When thermal (plasma-free) ALD of Mo on Mo(111), MoCl5 + N2H4 chemistry (doses: 10 Pa for 2 s then 100 Pa for 10 s, with 5 s purges) is calculated with a mean-field microkinetic model on rev-vdW-DF2 (worse than guessing on published processes) (remark: this model missed its lab check; saturation is unsure, as dense layers rebuild the surface; no growth of Mo, with solid MoCl2 favoured; that may be false, as this functional puts deposition too far uphill), the net per-cycle Mo growth at 100 °C is 0.00 atoms/nm².